Calculated properties

HgZn₄S₅ (R3m) | GGA-PBEsol | hole mass (harmonic mean over directions) 0.440 m_e | shear modulus (Hill average) 28.99 GPa | Young's modulus (Hill average) 76.88 GPa | elastic constant C11 115.6 GPa | elastic constant C12 51.28 GPa
tin(II) oxide, two-dimensional structure, +4% in-plane uniaxial strain perpendicular to the shortest lattice vector | GGA-PBEsol | hole mass (harmonic mean over directions) 0.964 m_e | energy relative to the unstrained cell 0.283 meV/atom | uniaxial stress, positive in tension 0.193 N/m
Pb₂CaMoO₆ (Fm3̄m) | r²SCAN (remark: doubtful) | hole mass (harmonic mean over directions) 1.919 m_e
CsBiF₄ (R3̄m) | GGA-PBEsol | hole mass (harmonic mean over directions) 1.841 m_e
pyrite-type RuS2 (Pa-3), -1.5% uniaxial strain along [111] | GGA-PBE | hole mass (harmonic mean over directions) 0.981 m_e | energy relative to the unstrained cell 2.684 meV/atom | uniaxial stress, positive in tension -3.695 GPa
LiBiZr2O6 (P4/mmm) | optB88-vdW (remark: doubtful) | hole mass (harmonic mean over directions) 1.730 m_e
Bi₂InGaO₆ (P6̄m2), external pressure of 1.5 GPa | GGA-PBEsol | hole mass (harmonic mean over directions) 1.317 m_e
Sc₃Ga₂AlN₆ (Cm), external pressure of 4 GPa | GGA-PBE | hole mass (harmonic mean over directions) 0.602 m_e
GeScSb₃Te₇ (P3m1) | GGA-PBEsol | hole mass (harmonic mean over directions) 0.133 m_e
W3MoSe5Te3 (Pm), +1.8% shear strain between [010] and [001] | PBE+D3(BJ) (remark: doubtful) | hole mass (harmonic mean over directions) 1.222 m_e
Ag₃AsSe₃ (R3c) | GGA-PBEsol | hole mass (harmonic mean over directions) 0.344 m_e
MgAl₂HfO₆ (R32) | GGA-PBE | hole mass (harmonic mean over directions) 0.801 m_e
zinc silicon nitride (P3m1) | rSCAN | hole mass (harmonic mean over directions) 0.753 m_e
BaSrZr2O6 (P4/mmm) | DFT-LDA (remark: doubtful) | hole mass (harmonic mean over directions) 1.196 m_e
ScCu2GaO4 (P-3m1), +3% biaxial strain in the (0001) plane, other dimensions held | PBEsol+U | hole mass (harmonic mean over directions) 3.663 m_e
SnWO₅ (Pm), +2.25% (010) biaxial strain | GGA-PBE (remark: doubtful) | hole mass (harmonic mean over directions) 2.084 m_e